First-principles data

1. a-InGaZnO4 at a low density of 5.24 g/cm³, Zn atom (bonded to 4 O; 3.80 Å from the defect) at an O vacancy holding one H (charge +1; as H on metal; the missing O was bonded to 2 In and 1 Ga; nearest metals Ga at 1.8 Å, In at 2.3 Å, In at 2.4 Å, Ga at 3.3 Å and In at 3.4 Å): LAK on r2SCAN geometries (remark: such values missed their lab check; a learned potential made the glass) quadrupole coupling C_Q of ⁶⁷Zn 26.5 MHz